Calculated properties

r2SCAN gives Ga2Ti7O6 [C2/m] a highest mode slope of 4.8 cm-1/GPa, a highest mode Gruneisen parameter of 1.25, a least Gruneisen parameter of modes from 50 cm-1 of 1.0 and a bulk modulus of 179 GPa.